Computed values

silanol-terminated SiO2(101) in the α-cristobalite structure, αOH = 4.9 OH/nm² (single silanols only), reaction O-Sn(NMe2)3* + O → O-Sn(NMe2)2(NMeCH2)* + OH (hydrogen abstraction by a radical; following O-H* + Sn(NMe2)4 → O-Sn(NMe2)3* + HNMe2; the grafted Sn is bonded to one O of the surface), 1.63 nm² surface cell
functional: ωB97M-V//r²SCAN+rVV10
remark: not checked against measurements
energy of reaction from isolated reactants to isolated products, at the best site identified: -0.48 eV

SiF2(ads) → SiF(ads) + F(ads) on the Mo(110) surface
functional: r²SCAN+rVV10//rev-vdW-DF2
remark: not checked against measurements
reaction energy with each species adsorbed separately: -0.56 eV

CH3N(CH)CHCHNCH3(ads) → CH3NCHCH(ads) + CH3NCH(ads) on mixed-terminated (Co/Si) CoSi(100)
functional: rev-vdW-DF2
remark: not checked against measurements
reaction energy with each species adsorbed separately: -0.27 eV

SiCl2(ads) → SiCl(ads) + Cl(ads) on the Ru(0001) surface
functional: rev-vdW-DF2
remark: not checked against measurements
reaction energy with each species adsorbed separately: -0.84 eV